Simulation summary

formula & space group & functional & remark & ΔE$_f$ [eV per atom] \\
\hline
TaNbRu$_2$Co$_2$ & #44 & PET-OMat-S (machine-learned potential) & - & -0.12 \\
Ni$_8$Ge$_5$Si$_3$ & #6 & r2SCAN meta-GGA & doubtful: it includes the strain energy of another functional's geometry & -0.32 \\